formula, space group, functional, remark, enthalpy of mixing ΔH_mix from the C2/m end members Sc₆As₂S and La₆As₂S [meV/atom]
La5ScAs2S, Cm, AM05, doubtful: it includes the strain energy of another functional's geometry, 42.41
La₃Sc₃As₂S, Cm, SevenNet-l3i5 (machine-learned potential), doubtful: the cell and its end members may not have kept one structure, 28.62